Computed values

Task: estimate the r2SCAN result for the (100) surface of BaPtSi3 (I4mm).
Answer: surface energy 0.8 J/m2

Q: What does RPBE give for the (20-21) facet of hexagonal Pd-Au-In compound Pd2Au3In3 (P-62m)?
A: The surface energy is 0.6 J/m2.

Task: estimate the PBEsol result for the (110) facet of triclinic titanium tin oxide (Ti5Sn5O14) (P1).
Answer: surface energy 0.3 J/m2

Q: What does r2SCAN give for the (112) surface of La3Tb (I4/mmm)?
A: The surface energy is 0.8 J/m2.

Task: estimate the r2SCAN+rVV10 result for the (111) facet of monoclinic AsSe2 (C2/m).
Answer: surface energy 0.3 J/m2

Q: What does r2SCAN give for the (0001) facet of hexagonal calcium cadmium oxide (CaCd7O8) (P-6m2)?
A: The surface energy is 0.7 J/m2.

Task: estimate the r2SCAN result for the (011) facet of monoclinic HgNO3 (P21).
Answer: surface energy 0.2 J/m2

Q: What does PBEsol give for the (110) facet of monoclinic bismuth chromium fluoride (Bi11CrF36) (C2)?
A: The surface energy is 0.3 J/m2.

Q: What does r2SCAN+rVV10 give for the (210) facet of cubic gallium aluminum antimonide (GaAl3Sb4) (P-43m) (remark: may be polar)?
A: The surface energy is 1.0 J/m2.

Q: What does r2SCAN give for the (212) facet of tetragonal Ta-W-Sn compound Ta2WSn (P42/mmc)?
A: The surface energy is 2.5 J/m2.

Q: What does r2SCAN give for the (211) facet of tetragonal strontium calcium manganese oxide (SrCaMnO4) (I4mm) (remark: may be polar)?
A: The surface energy is 1.3 J/m2.

Q: What does r2SCAN give for the (10-11) facet of hexagonal Er-Rh-Sn compound ErRhSn (P-62m)?
A: The surface energy is 1.4 J/m2.